DFT results

crystal & symmetry & system & theory & volume [Å³/atom] \\
\hline
Ca8BiSbTe4Br2 & C222 & - & PET-OMat-S (machine-learned potential) & 32.5 \\
YB6 & Pm-3m & -1% biaxial strain in the (110) plane & DFT (r2SCAN) & 9.7 \\